Computed values

At the DFT-r2SCAN level, KBaLu$_{3}$O$_{6}$ (space group C2, #5) shows a net magnetic moment μ of 0.0 Bohr magnetons per atom. At the DFT-r2SCAN level, Fe(SeO$_{4}$)F (space group C2/c, #15) shows a net magnetic moment μ of 0.0 Bohr magnetons per atom.